Simulation summary

low-density amorphous InGaZnO4 (5.24 g/cm³), O atom (bonded to 4 In; 3.52 Å from the defect) at interstitial H (charge +1; as a hydroxyl; nearest metals Zn at 2.4 Å, Zn at 2.4 Å, In at 2.7 Å, In at 2.7 Å and In at 2.7 Å) by r2SCAN meta-GGA (remark: not checked against measurements; a learned potential made the glass; without the cell's charged background, about 0.2 eV higher per unit of positive charge; with the core hole its sign may differ) -> initial-state chemical shift of the O 1s binding energy from its mean in the defect-free film 0.20 eV, initial-state oxygen 1s core-electron binding energy minus that of the same atom without the defect 0.17 eV